Computed values

r2SCAN, on the structure from HSE06, of the electrons alone, at long wavelengths predicts that tetragonal LaVO4 (I41/amd) has a refractive index n (r2SCAN) of 1.970 and a r2SCAN birefringence of 0.211.

r2SCAN predicts that CaCd2O3 (Immm, orthorhombic) has an E_form of -1.9 eV/atom.

r2SCAN gives GdO4Ta (P2/c, monoclinic) a density ρ of 8.81 g/cc, a formation energy with respect to competing phases of -63 meV per atom and a cohesion energy of 7.40 eV/atom.

PBEsol predicts that PtTa (P4/mmm, tetragonal) has a phonon-limited resistivity along the most conductive direction at 300 K, including spin-orbit coupling of 10.96 μΩ cm, a resistivity anisotropy ρ_max/ρ_min with SOC of 1.04, an electrical resistivity due to phonon scattering at 77 K in the Ziman approximation, with spin-orbit interaction of 1.85 μΩ cm, a temperature coefficient of the phonon-limited resistivity at 300 K with spin-orbit coupling of 0.356 % per K, a Drude momentum relaxation time at T = 300 K including spin–orbit interaction of 10.8 fs and a PBEsol plasma energy including spin-orbit coupling of 6.38 eV.